{"formula": "C10H16N4O2", "sg": "P-1", "xc": "r²SCAN+rVV10", "mean Bader basin volume V_Bader of C [Å^3]": 7.2, "mean Bader basin volume V_Bader of H [Å^3]": 6.3, "mean Bader basin volume V_Bader of O [Å^3]": 13.5, "mean Bader basin volume V_Bader of N [Å^3]": 13.6}
{"formula": "C6H18ClN3O7S", "sg": "P31c", "xc": "r²SCAN+rVV10", "absolute value of the nuclear quadrupole coupling constant of sulfur [MHz]": 1.72, "highest NQR transition frequency for S [MHz]": 0.860, "principal component of the electric field gradient at the chlorine site [×10²¹ V/m²]": -0.71, "Cl quadrupolar asymmetry parameter ηQ": 0.00, "absolute value of the nuclear quadrupole coupling constant of chlorine [MHz]": 1.40, "highest NQR transition frequency for Cl [MHz]": 0.700}
{"formula": "Sc2Ta3Ge4", "sg": "P21/c", "xc": "DFT (r2SCAN)", "calculated band gap [eV]": 0.00}
{"formula": "BaCaMg2", "sg": "P4/mmm", "xc": "DFT (r2SCAN)", "g(EF) [per eV per atom]": 0.77}
{"formula": "Sr2Ge2Bi", "sg": "Cmmm", "xc": "r²SCAN+rVV10", "E_f [eV atom⁻¹]": -0.72}
{"formula": "Sc2RuB6", "sg": "Pbam", "xc": "DFT (r2SCAN)", "g(EF) [per eV per atom]": 0.10}
{"formula": "LaSnTe3", "sg": "C2/m", "xc": "r²SCAN+rVV10", "number of electrons in occupied 5d states per La atom": 1.9, "number of electrons in occupied 4f states per La atom": 0.2, "normalized first moment of the occupied La 4f projected density of states about the VBM [eV]": -1.48, "number of electrons in occupied 5s states per Sn atom": 1.8, "normalized first moment of the occupied Sn 5s projected density of states about the VBM [eV]": -6.26, "number of electrons in occupied 5p states per Sn atom": 2.0}
{"formula": "ZrNi4Pd", "sg": "F-43m", "xc": "DFT (r2SCAN)", "fractional change in magnetic moment per fractional change in volume": 2.13, "bulk modulus of elasticity [GPa]": 200}
{"formula": "RbScCr2O8", "sg": "C2/m", "xc": "DFT (r2SCAN)", "B/G ratio": 1.74, "longitudinal elastic wave velocity (vl) [km s⁻¹]": 3.89, "shear wave velocity [km s⁻¹]": 2.22, "Debye sound velocity vD [km s⁻¹]": 2.47, "TD [K]": 285, "κ_min [W m⁻¹ K⁻¹]": 0.70}
{"formula": "PaHTeBr", "sg": "R3m", "xc": "r²SCAN+rVV10", "Pa-projected spin moment magnitude from a calculation with spin-orbit coupling [μ_B]": 0.71, "net spin moment with SOC [μB per formula unit]": 0.94}
{"formula": "Mg2MnPuO6", "sg": "R3", "xc": "r²SCAN+U", "first-neighbor distance r(Mn–O) [Å]": 1.94, "first-neighbor distance r(Mg–O) [Å]": 2.02, "first-neighbor distance r(Pu–O) [Å]": 2.16}
{"formula": "Ca3Ti2Si3O12", "sg": "Ia-3d", "xc": "r²SCAN+U", "first-neighbor distance r(Si–O) [Å]": 1.64, "first-neighbor distance r(Ti–O) [Å]": 2.06, "first-neighbor distance r(Ca–O) [Å]": 2.38}